mTASK gives Ga2S3 [I4_1md] (+2% uniaxial strain along [001]) an average electron effective mass of 0.64 m_e.
HSE06 gives HfAg2SO6 [Fm-3m] an average electron effective mass of 0.34 m_e.
TASK gives TlHBr2 [I4/mcm] an average electron effective mass of 0.40 m_e.
r²SCAN gives CuMgRbTe2 [I-4m2] an average electron effective mass of 0.20 m_e.
r²SCAN gives GaPb2AgS4 [Pmn2_1] an average electron effective mass of 0.54 m_e.
PBEsol gives NbTaLu2O8 [P-1] an average electron effective mass of 3.63 m_e.
HSE06 gives PbZrMg2O6 [R3] an average electron effective mass of 0.57 m_e.
r²SCAN predicts that InNbO4 [P2/c] (+2% biaxial strain in the (001) plane) (remark: doubtful) has an average electron effective mass of 1.52 m_e.
LDA predicts that ZnAg2C2O6 [P-3] has an average electron effective mass of 0.64 m_e.
r²SCAN gives Ba2TlPCl2 [P-6m2] (+3% biaxial strain in the (0001) plane) an average electron effective mass of 0.42 m_e.
HSE06+D3 gives n-decane (C10H22) (at 2 GPa) an average electron effective mass of 0.77 m_e.
r²SCAN predicts that FeCaSrN2 [C2/m] has an average electron effective mass of 1.13 m_e.
HSE06 predicts that SnIn2ZnN4 [Pm] has an average electron effective mass of 0.08 m_e.
PBEsol gives Mg6Ca3Sb2NAs3 [P31m] an average electron effective mass of 0.16 m_e.
r²SCAN gives CaAl2Te4 [I422] (+1% biaxial strain in the (110) plane) an average electron effective mass of 0.31 m_e.
r²SCAN gives SrPtH4 [Immm] (+1.12% shear strain between [001] and [100]) an average electron effective mass of 0.30 m_e.